crystal; space group; case; functional; average nearest-neighbor distance [Å]; minimum first-shell distance around N [Å]; largest N–ligand distance in the first coordination shell [Å]
rhombohedral ZrTi4Nb3N8; R3m; uniaxial ε_[0001] = +3%, ε_⊥ = 0; DFT (LDA); 2.143; 2.104; 2.255